crystal	space group	case	theory	remark	result
clean In₀.₅Ga₀.₅As(110)	-	Si atom (in Cl3Si; bonded to 3 Cl, and to As of the surface) of reacted SiCl4 (split into Cl3Si (on As) and Cl (on Ga)), θ = 0.69 nm⁻²	r2SCAN ΔSCF on r2SCAN+rVV10 geometries	not checked against measurements; the alloy is an ordered stand-in; other products may be lower	core-level Si 2p3/2 binding-energy shift (relative to Si bonded to 4 Cl in gaseous SiCl4) -2.52 eV; initial-state part of the Si 2p3/2 shift (relative to Si bonded to 4 Cl in gaseous SiCl4) -0.30 eV; final-state (screening) part of the Si 2p3/2 shift (relative to Si bonded to 4 Cl in gaseous SiCl4) -2.22 eV
RhCl(CO)₂ adsorbed on the CH₃CH(CH₂)CH₃-precovered (3.0 nm⁻²), Al/Rh-terminated RhAl(110) surface	-	cell cross-section 1.01 nm^2	rev-vdW-DF2	this method missed its lab check on clean surfaces	adsorption energy (negative if bound) -3.17 eV
NiHCl + H → NiCl + H₂ reaction with all species adsorbed on Ni(111)	-	-	optB88-vdW//rev-vdW-DF2	the same calculation in rev-vdW-DF2 missed its lab check	activation barrier from the separately adsorbed reactants 1.08 eV
the aqueous equilibrium [Ge(OH)6]²⁻ + C2H5NO2 ⇌ [Ge(C2H3NO2)(OH)4]²⁻ + 2 H2O	-	ligand, in any protonation state: acetohydroxamate	r2SCAN-D4/SMD//B3LYP-D4 with no outer waters	not checked against measurements, and ωB97M-V/SMD's mean absolute error on binding constants is 9.3 log units	log10 of the equilibrium constant at 25 °C 9.0
zinc-blende GaP	F-43m	Mn on Ga's site, with the pure elements as reservoirs	HSE06 hybrid DFT	a hybrid suits this metal reservoir poorly; not checked against measurements	formation energy with Fermi level in mid gap -0.04 eV; most stable charge with Fermi level in mid gap -1 e; formation energy with Fermi level at valence band top (charge 0) 0.72 eV; formation energy with Fermi level at valence band top (charge -1) 1.09 eV
Hf₀.₅Zr₀.₅O₂ (polar orthorhombic Pca2₁) doped with Sr on 3.12% of the cation sublattice and charge-balanced by vacancies on 1.56% of O sites	-	(111) film under +3% biaxial strain, one quasirandom Zr₁₆Hf₁₅SrO₆₃ supercell, lowest of the unconstrained polarization-reversal paths found, 32 f.u. reversed	DFT (PBEsol)	not checked against measurements; the saddle is unconfirmed	switching barrier 8.2 meV per formula unit
surface reaction NH₃(ads) → NH₂(ads) + H(ads) on Rh(211) precovered with 1.7 ethylcyclopentadienyl groups per nm²	-	cell cross-section 1.78 nm^2	rev-vdW-DF2	-	N-H distance in the transition state (breaking bond) 1.40 Å; magnitude of the transition state's imaginary frequency (rigid slab) 1240 cm-1; net Bader charge on the adsorbate in the transition state -0.10 e; zero-point correction to the forward barrier -0.20 eV
Co(CH₂CHCH₂)(CO)₃ on CoSi₂(111) with Si termination and an Co precoverage of 6.1 per nm²	-	cell cross-section 1.49 nm^2	rev-vdW-DF2	this method missed its lab check on clean surfaces; a bond is so stretched that an adsorbate may be little more than its pieces; it binds differently on the clean surface	change in adsorption energy from the clean surface (positive if weaker) -2.22 eV
amorphous phase of TiSi₂O₆	-	one N2 molecule, at one cell's bottleneck, in a ring of 2 Ti, 4 Si and 6 O atoms, centred 1.89 Å from the nearest atom of the undisturbed glass, closest contact N to O 2.52 Å	r2SCAN+rVV10	a learned potential made the glass	length of the hop over the barrier 5.9 Å; largest net move of an atom of the glass in the hop over the barrier 0.5 Å; barrier of that single hop from its shallower side (at coarser settings) 0.30 eV; barrier of that single hop from its deeper side (at coarser settings) 1.28 eV
loss of one H atom from adsorbed N₂H₄ to the Ru(0001) surface, leaving NH₂NH* and H*, at a PF₃ precoverage of 2.9 per nm²	-	cell cross-section 1.02 nm^2	harmonic transition-state theory on r2SCAN+rVV10//rev-vdW-DF2	the same calculation in rev-vdW-DF2 missed its lab check on clean surfaces' barriers	log10 of the forward rate constant in s⁻¹ (200 °C) 4.4; log10 of the forward rate constant in s⁻¹ (300 °C) 6.0; log10 of the forward rate constant in s⁻¹ (400 °C) 7.1; log10 of the backward rate constant in s⁻¹ (300 °C, per site at unit coverages) -0.3
GaN	-	As–Be defect pair (As_N–Be_Ga), charge state +1, Cs symmetry	r2SCAN meta-GGA	the structure may be metastable in r2SCAN; the structure changed as it relaxed	mean distance from Be to 3 N neighbours (for the defect's Be) 1.702 Å; net spin moment 0 μB
In₂O₃ (amorphous)	-	In atom (bonded to 5 O; to 4 O without the defect; 2.84 Å from the defect) at interstitial H (charge -1; as a hydroxyl; nearest metals In at 2.6 Å, In at 2.7 Å, In at 2.8 Å, In at 2.8 Å and In at 2.9 Å)	HSE06 on r2SCAN geometries	such values missed their lab check, which had only other elements; a learned potential made the glass; metals trap two of the electrons, and in HSE06 such forms are almost never as stable as charge +1; includes a lasting rearrangement of the glass	quadrupole coupling C_Q of ¹¹⁵In -181 MHz
(0001) face of wurtzite-structure ZnO after hydroxylation, carrying 5.6 OH bridges per nm²	-	surface O atom (bonded to H and 2 Zn; accepting an H bond from O; 0.3 Å above the adsorbate-free surface's top heavy atom) beside reacted HCl (split into Cl (on Zn) and H (on O)), θ = 0.92 nm⁻²	r2SCAN+rVV10	the slab has an unscreened polarization field; other products may be lower	bond length O-H 0.96 Å; shortest bond length O-Zn 2.03 Å; longest bond length O-Zn 2.24 Å; hydrogen-bond length from H to its acceptor (accepted from O) 1.62 Å
Nb substituting for Ta in amorphous TaC	-	average over sites	RPBE on r2SCAN geometries	not checked against measurements; a learned potential made the glass	substitution energy (against bulk Nb and bulk Ta) -0.06 eV
RhCl₂F + HF → RhClF₂ + HCl (gas-phase protonolysis)	-	-	collision-limit rate theory on ωB97M-V//ωB97X-D3(BJ)	this method missed its lab check on rates; no saddle was found, and the real rate may be far lower	log10 of an upper bound on the reaction probability per collision (100 °C, high-pressure limit) -7.2; log10 of an upper bound on the reaction probability per collision (200 °C, high-pressure limit) -5.7; log10 of an upper bound on the reaction probability per collision (300 °C, high-pressure limit) -4.8; log10 of an upper bound on the reaction probability per collision (400 °C, high-pressure limit) -4.1
amorphous In-Ga-O with In:Ga = 1:2	-	O atom (bonded to 1 In and 2 Ga at 1.83 to 2.05 Å), quenched, defect-free, sample ID 6	r2SCAN with semicore states	such values missed their lab check; a learned potential made the glass	quadrupole coupling C_Q of ¹⁷O 5.70 MHz